formula  system  theory  remark  result
a free-standing (111) film of 6 cation layers cut from polar orthorhombic (Pca21) ZrO2  polar axis c, with 1 × (OH⁻ added on the positive face and H⁺ added on the negative face), doped with 1 La for Zr and 1 interstitial H per 46 Å² cell, dopants in the outermost cation layer at the polarization's negative face  r2SCAN on r2SCAN+rVV10 geometries  not checked against measurements  solution energy (taking up hexagonal La2O3 and H2O and giving off monoclinic ZrO2) -1.687 eV per La
free-standing (1̄11) slab of monoclinic (P21/c) HfO₂ with 6 cation layers  2×1, bare, 2 La for Hf and 1 O vacancy per cell (87 Å²), dopants in the cation layer just beneath the outermost one  PBEsol on r2SCAN+rVV10 geometries  not checked against measurements  solution energy (taking up hexagonal La2O3 and giving off monoclinic HfO2) 0.924 eV per La; change on doping in the vacuum-level step (face near the dopants minus far face) -0.16 eV
a free-standing (101) film of 6 cation layers cut from anatase (I41/amd) TiO2  2×1 cell, bare, doped with 1 La for Ti and 1 interstitial H per 39 Å² cell, dopants in the outermost cation layer  r2SCAN+rVV10  not checked against measurements  solution energy (taking up hexagonal La2O3 and H2O and giving off rutile TiO2) -0.128 eV per La; change on doping in the vacuum-level step (face near the dopants minus far face) -2.28 eV